When a slab model of the tetragonal ZrO2 (110) surface (P42/nmc, free-standing, 6 cation layers) (top and bottom surfaces each with 2 H2O added per 26 Å², Miller indices of the 3.6 × 3.6 × 5.2 Å cell) is calculated with r2SCAN+rVV10 (remark: the same calculation in HSE06 missed its lab check; sensitive to the arrangement of H; the k-mesh can miss a band edge), the average bulk-referenced IP of the two surfaces is 6.09 eV.

When an unsupported 6-cation-layer (100) slab cleaved from ferroelectric o-HfO2 (Pca21) (bulk P along [001], H2O surface density of 4 per 25 Å² on each of the two faces) is calculated with r2SCAN+rVV10 (remark: the same calculation in HSE06 missed its lab check; some molecules are loosely bound and turn easily; sensitive to the arrangement of H; the k-mesh can miss a band edge), the average bulk-referenced IP of the two surfaces is 5.63 eV.

When an unsupported 2-cation-layer (111) slab cleaved from ferroelectric o-Hf0.5Zr0.5O2 (Pca21) (P ∥ c, alt. Hf/Zr planes, O swapped for 2 F on both sides, 4× per side per 45 Å²) is calculated with HSE06 on r2SCAN+rVV10 geometries (remark: not checked against measurements; it may have no barrier to the lower form; only metastable; the k-mesh can miss a band edge), the ionization potential E_vac − E_VBM at the positively polarized surface is 10.35 eV, the E_vac − E_VBM at the negative polar surface is 10.81 eV, the electron affinity E_vac − EC on the side with positive bound polarization charge is 4.68 eV, the depth of the conduction band minimum below the vacuum level of the negative polar face is 5.14 eV and the computed band gap Eg (counting any surface states) is 5.67 eV.